Simulation summary

At the HSE06 on r²SCAN geometries level, an In atom (bonded to 5 O; to 6 O without the defect; 2.54 Å from the defect) at an O vacancy holding one H (charge -1; as H on metal; the missing O was bonded to 2 In and 1 Ga; nearest metals Zn at 1.7 Å, In at 2.0 Å, In at 2.5 Å, Zn at 3.0 Å and Ga at 3.5 Å) in amorphous InGaZnO4 generated with a cooling rate of 270 K/ps (remark: such values missed their lab check, which had only other elements; a learned potential made the glass; it may ionize in a larger cell; metals trap two of the electrons, and in HSE06 such forms are almost never as stable as charge +1) shows a quadrupole coupling constant C_Q of ¹¹⁵In of 222 MHz.